DFT results

gaseous Ru(NH2)(hfac)(CO)2, name: amidodicarbonyl(hexafluoroacetylacetonato)ruthenium
functional: ωB97M-V//ωB97X-D3(BJ)
Ru 4d component of the MO hosting the attached electron after geometry relaxation of the anion: 50 %
N 2p component of the MO hosting the attached electron after geometry relaxation of the anion: 33 %
O 2p component of the MO hosting the attached electron after geometry relaxation of the anion: 6 %
Ru 5s component of the MO hosting the attached electron after geometry relaxation of the anion: 5 %
root-mean-square orbital radius r_rms of the excess electron (relaxed anion): 1.7 Å